Computed values

Q: What does DFT-HSE06 give for tetragonal intermetallic Al₂Pd₃Zn (space group P4/mmm, tetragonal)?
A: The E_f is -0.95 eV per atom.

Task: estimate the DFT-PBEsol result for hexagonal RbAgS (rubidium silver sulfide) (space group P6₃/mmc, hexagonal).
Answer: E_f -0.65 eV per atom

Q: What does MACE-MPA-0 (machine-learned potential) give for rhombohedral Ga₄Al₃PAs₆ (space group R3m, rhombohedral)?
A: The E_f is -0.42 eV per atom.

Q: What does DFT-r2SCAN give for tetragonal K₂AgF₅ (potassium silver fluoride) (space group P4/mmm, tetragonal)?
A: The E_f is -2.11 eV per atom.

Task: estimate the DFT-HSE06 result for CaPt2GaSi (space group I4mm).
Answer: E_f -0.95 eV per atom

Q: What does optPBE-vdW give for tetragonal Ag₂CdSiS₄ (space group I4̄2m, tetragonal)?
A: The E_f is -0.54 eV per atom.

Task: estimate the MACE-MPA-0 (machine-learned potential) result for tetragonal CdHg₂ZnTe₄ (cadmium mercury zinc telluride) (space group I4̄, tetragonal).
Answer: E_f -0.34 eV per atom

Q: What does DFT-PBEsol give for tetragonal In₃Al₂As₅ (indium aluminum arsenide) (space group I4̄m2, tetragonal)?
A: The E_f is -0.28 eV per atom.

Q: What does PET-OMat-S (machine-learned potential) give for trigonal W₃TiC₂Si₂ (space group P3m1, trigonal)?
A: The E_f is -0.21 eV per atom.

Q: What does DFT-HSE06 give for Pt5In (space group P-62m) (remark: doubtful: it includes the strain energy of another functional's geometry)?
A: The E_f is -0.28 eV per atom.

Q: What does vdW-DF3-opt1 give for trigonal HfTi₂Te₆ (hafnium titanium telluride) (space group P3̄1m, trigonal)?
A: The E_f is -0.75 eV per atom.

Q: What does DFT-HSE06 give for cubic CdSc₃N (cadmium scandium nitride) (space group Pm3̄m, cubic)?
A: The E_f is -1.10 eV per atom.